Computed values

r2SCAN molecular dynamics run on W(110) without adsorbates, one impact of a neutral 35 eV Ar atom, θ_i = 0° from the normal, aim point 0.1 Å off the topmost W, impact parameter b = 0.10 Å (top W) and 1.48 Å (W, 2.1 Å deep), T_slab = 0 K, at peak projectile force F_max (remark: one trajectory, not a mean) finished: force on the projectile = 109.3 eV/Å, distance from the projectile to the nearest W atom = 1.43 Å, depth of the projectile (below the host's highest atom, negative above it) = -1.36 Å, kinetic energy of the projectile = 0.30 eV
r2SCAN molecular dynamics run on initially bare Si(100), with buckled dimers (p(2×2)), after adding 10.2 Cl per nm², one impact of a neutral 25 eV Ar atom, incident along the normal, aimed at a point 0.1 Å from the middle of the widest gap between the top atoms, on a line that passes 0.29 Å from Cl 1.1 Å below the top and 0.60 Å from Si 3.0 Å below the top, slab at 0 K, at the moment of the greatest force on the projectile (remark: one trajectory, not a mean) finished: force on the projectile = 34.5 eV/Å, distance from the projectile to the nearest Cl atom = 1.60 Å, depth of the projectile (below the host's highest atom, negative above it) = -0.25 Å, kinetic energy of the projectile = 7.04 eV
r2SCAN molecular dynamics run on Pt(111) without adsorbates, one impact of a neutral 4 eV Xe atom, polar angle of incidence 45°, impact parameters of 0.97 Å and 1.34 Å with respect to two first-layer Pt atoms, surface temperature 0 K, evaluated when the force on the projectile peaks (remark: one trajectory, not a mean) finished: force on the projectile = 4.6 eV/Å, distance from the projectile to the nearest Pt atom = 2.40 Å, depth of the projectile (below the host's highest atom, negative above it) = -1.98 Å, kinetic energy of the projectile = 1.92 eV
r2SCAN molecular dynamics run on (0001) surface of graphite, one impact of a neutral 36 eV Ar atom, incident along the normal, on a line that passes 0.08 Å from C at the top and 1.36 Å from C at the top, slab at 0 K, at the moment of the greatest force on the projectile (remark: one trajectory, not a mean) finished: force on the projectile = 34.2 eV/Å, distance from the projectile to the nearest C atom = 1.37 Å, depth of the projectile (below the host's highest atom, negative above it) = -0.99 Å, kinetic energy of the projectile = 10.12 eV